[DFT-r2SCAN] hexagonal intermetallic SrPd₃In₂ in P6/mmm: theoretical bandgap energy = 0.00 eV
[DFT-r2SCAN] KInP2S7 in C2: average Bader volume per K atom = 24.2 Å^3, average Bader volume per In atom = 15.3 Å^3, average Bader volume per P atom = 10.3 Å^3, average Bader volume per S atom = 31.4 Å^3
[DFT-r2SCAN] monoclinic intermetallic Ti₄Nb₃Mo₄ in C2/m: formation energy per atom = -0.07 eV/atom
[DFT-r2SCAN] tetragonal intermetallic Sr₂CuGa₃Sn₄ in P-4m2: DOS at E_F = 0.27 per eV per atom